First-principles data

HSE predicts that a neutral Y vacancy (site 1 of 2) in Y3Pd12Ag in P4/mmm (32-atom cell, from the pure elements) (remark: doubtful: it includes the strain energy of another functional's geometry) has a formation energy of 5.78 eV.
DD-r2SCANH gives a neutral selenium vacancy (site 1 of 3) in Zn7S4Se3 in Cm, #8 (supercell size: 28 atoms) a calculated widest gap near the Fermi level of 2.815 eV and a calculated gap between filled and empty levels of 2.815 eV.
OFR2 gives Mo2Se3Te in C2/m (remark: doubtful) an electron effective mass of 0.59 electron masses.
GGA-PBEsol gives a substitutional niobium impurity at the tantalum site in GaMn2Ta in Fm-3m, #225 (1 in every 8 substituted) a density of states within about 0.4 eV of the Fermi level of 0.768 states/eV per atom, a spin polarisation near the Fermi level of -74.16 %, a net spin moment of the cell of 15.74 μB and a largest spin moment on one atom of 1.158 μB.
GGA-PBEsol gives RuTiScLiO6 in P21, #4 (remark: doubtful: the cell and its end members may not have kept one structure) an energy of mixing from LiScTi2O6 and LiScRu2O6 in the Pmc21 structure of 30.13 meV/atom.
HSE predicts that a neutral In vacancy in Sr3Pd7In2 in C2/m (36-atom cell, from the pure elements) (remark: doubtful: it includes the strain energy of another functional's geometry) has a formation energy of 1.27 eV.
PET-MAD-S 1.6 (machine-learned potential) predicts that Sn2AuAgSb2 in Pca21, #29 has an elastic Debye temperature of 147.5 K.
r2SCAN+rVV10 predicts that a substitutional gallium impurity at the aluminum site in Al2Ir3Mn in P-3m1, #164 (1 in every 12 substituted) has a substitution energy of 1.04 eV.